When carbon at the oxygen position paired with tungsten at the hafnium position in monoclinic hafnium(IV) oxide is calculated with DFT (r2SCAN) (remark: the host may rearrange around C_O–W_Hf(+4); C_O–W_Hf can rearrange into a lower defect), the metastable (4+/3+) level relative to the valence band maximum is 1.24 eV. When germanium at the lanthanum position paired with nitrogen at the oxygen position in A-lanthanum sesquioxide is calculated with DFT (r2SCAN), the metastable (4+/3+) level relative to the valence band maximum is 0.63 eV, the metastable (2+/+) level relative to the valence band maximum is 1.64 eV, the metastable (+/0) level relative to the valence band maximum is 0.93 eV and the metastable (0/−) level relative to the valence band maximum is 3.42 eV. We ran DFT (r2SCAN) on a fluorine interstitial defect paired with a fluorine interstitial defect in monoclinic zirconium(IV) oxide and found that its metastable (−/2−) level relative to the valence band maximum is 0.85 eV. We ran DFT (r2SCAN) on hafnium at the aluminum position paired with silicon at the aluminum position in theta-aluminum(III) oxide and found that its metastable (2+/+) level relative to the valence band maximum is 4.37 eV and its metastable (+/0) level relative to the valence band maximum is 3.72 eV. When phosphorus at the tellurium position paired with a vacant cadmium site in cadmium(II) telluride is calculated with DFT (r2SCAN) (remark: P_Te–v_Cd(+3) can rearrange into a lower defect; P_Te–v_Cd can rearrange into a lower defect), the metastable (3+/2+) level relative to the valence band maximum is 0.25 eV. When interstitial oxygen paired with interstitial oxygen in β-gallium sesquioxide (C2/m) is calculated with hybrid DFT (HSE06), the metastable (−/2−) level relative to the valence band maximum is 2.55 eV and the metastable (−/2−) level's depth below the conduction band minimum is 1.63 eV. When a hafnium–oxygen divacancy in ordered Hf0.5Zr0.5O2 (Pc) (an ordered alloy) is calculated with hybrid DFT (HSE06) (remark: v_Hf–v_O(-4) may not be converged), the metastable (4−/5−) level relative to the valence band maximum is 5.58 eV and the metastable (4−/5−) level's depth below the conduction band minimum is 0.01 eV. When a tellurium divacancy in zinc telluride is calculated with DFT (r2SCAN) (remark: v_Te–v_Te can rearrange into a lower defect), the metastable (4+/3+) level relative to the valence band maximum is 0.11 eV.